the gas-phase ligand exchange TiH2Cl2 + BH3 → TiH3Cl + BH2Cl | ωB97X-D3(BJ) | distance between the newly bonded Ti and H atoms in the first product: 1.68 Å | Ti–H Mayer bond order in the first product (new bond): 0.97 | Hirshfeld charge q(Ti) in the first product: 0.52 e